PBEsol on r²SCAN+rVV10 geometries gives substitutional Sc_Hf defect at the (100) 180° domain wall of Pca2_1 Hf0.5Zr0.5O2 (with the tetragonal pattern reversed and the polar layers in register, cations ordered in planes that alternate along c, charge -1, defect at (0, 0, 0) of the non-polar parent's cell, one defect per 51 Å² of wall, wall moving with oxygen crossing the cation plane) (remark: not checked against measurements) a barrier for the same area of wall without the defect of 0.116 eV.
r²SCAN on r²SCAN+rVV10 geometries gives Al in place of Hf at the head-to-tail 90° domain wall on (011) in polar orthorhombic (Pca21) HfO2 (a twin that exchanges b and c, by the operation (a,c,b), charge -1, defect at (0.5, 0.5, 0) of the non-polar parent's cell, one defect per 74 Å² of wall, wall moving with oxygen staying in its cation tetrahedron) (remark: not checked against measurements) a barrier for the same area of wall without the defect of 0.064 eV.
PBEsol on r²SCAN+rVV10 geometries gives Sr on the Hf sublattice paired with a missing O atom at the 180° ferroelectric domain wall on (010) in polar orthorhombic (Pca2₁) HfO2 (defect complex of charge 0 at (0, 0, 0) and (0.25, -0.25, 0.25) in the paraelectric parent cell, 3-coordinated O site, one per 53 Å² of wall, tetragonal pattern unreversed, polar layers unshifted, oxygen staying within its cation tetrahedron as the wall advances) (remark: not checked against measurements) a barrier for the same area of wall without the defect of 0.234 eV.
r²SCAN on r²SCAN+rVV10 geometries gives a missing O atom at the (110) 180° domain wall of ferroelectric orthorhombic Hf0.5Zr0.5O2 (space group Pca2₁) (with the tetragonal pattern reversed and the polar layers in register, cations ordered in planes that alternate along c, charge +2, defect at (0.25, 0.25, 0.25) of the non-polar parent's cell, 4-fold O site, one defect per 74 Å² of wall, wall moving with oxygen crossing the cation plane) (remark: not checked against measurements; depends on the cell's width) a barrier for the same area of wall without the defect of 0.262 eV.
r²SCAN+rVV10 gives W in place of Ti at the 180° domain wall on (100) in tetragonal PbTiO3 (with a and b clamped to SrTiO3, charge +2, defect at (0.5, 0.5, 0.5) of the non-polar parent's cell, one defect per 65 Å² of wall, wall moving held flat) (remark: not checked against measurements) a barrier for the same area of wall without the defect of 0.317 eV.
r²SCAN+rVV10 predicts that lanthanum substituting for zinc at the 180-degree domain wall on (21-30) in wurtzite ZnO (IDB* inversion domain boundary, kinks every 2½ unit cells, wall step by motion of these kinks, defect charge +1, 1 defect per 89 Å² of wall) (remark: not checked against measurements) has a barrier for the same area of wall without the defect of 0.491 eV.
PBEsol on r²SCAN+rVV10 geometries gives gadolinium substituted for hafnium at the head-to-tail 90° domain wall on the (011) plane of HfO2 (space group Pca2_1) (domains related by the b/c axis swap (a,c,b), defect charge -1, position (0, 0, 0) in the non-polar parent unit cell, 74 Å² of wall per defect, wall motion without O leaving its cation tetrahedron) (remark: not checked against measurements) a barrier for the same area of wall without the defect of 0.079 eV.
r²SCAN+rVV10 predicts that La substituting for Ba at the 180° domain wall on (100) in tetragonal BaTiO3 (under SrTiO3 epitaxial constraint on a and b, charge state +1, defect at (0, 0, 0) in paraelectric-cell coordinates, wall area per defect 65 Å², wall advancing as a flat plane) (remark: not checked against measurements) has a barrier for the same area of wall without the defect of 0.296 eV.
r²SCAN on r²SCAN+rVV10 geometries predicts that a proton bound to oxygen at the 180-degree domain wall on (110) in polar orthorhombic (Pca21) Hf0.5Zr0.5O2 (with the tetragonal pattern reversed and the polar layers in register, cations ordered in planes that alternate along c, charge +1, defect at (0.25, 0.25, 0.25) of the non-polar parent's cell, 4-fold O site, one defect per 74 Å² of wall, wall moving with oxygen crossing the cation plane) (remark: not checked against measurements; depends on the cell's width) has a barrier for the same area of wall without the defect of 0.262 eV.
PBEsol on r²SCAN+rVV10 geometries predicts that Y in place of Zr paired with a vacancy of O at the 180° domain wall on (010) in polar orthorhombic (Pca21) ZrO2 (with the tetragonal pattern reversed and the polar layers in register, which is locally Pbca, charge +1, defect at (0, 0, 0) and (-0.25, -0.25, 0.25) of the non-polar parent's cell, 3-fold O site, one defect per 54 Å² of wall, wall moving with oxygen crossing the cation plane) (remark: not checked against measurements) has a barrier for the same area of wall without the defect of 0.650 eV.
PBEsol on r²SCAN+rVV10 geometries predicts that the Sc_Li defect at the (11-20) 180° domain wall in R3c LiNbO3 (Y-type wall, q = +2, defect at (0.25, 0.25, 0.25) in the rhombohedral cell of the paraelectric parent, 82 Å² of wall per defect) (remark: not checked against measurements) has a barrier for the same area of wall without the defect of 0.172 eV.
LDA on r²SCAN+rVV10 geometries predicts that Y on the Hf sublattice paired with a missing O atom at the 180° ferroelectric domain wall on (100) in polar orthorhombic (Pca2₁) Hf0.5Zr0.5O2 (with the tetragonal pattern reversed and the polar layers in register, cations ordered in planes that alternate along c, charge +1, defect at (0, 0, 0) and (-0.25, -0.25, 0.25) of the non-polar parent's cell, 3-fold O site, one defect per 51 Å² of wall, wall moving with oxygen crossing the cation plane) (remark: not checked against measurements) has a barrier for the same area of wall without the defect of 0.138 eV.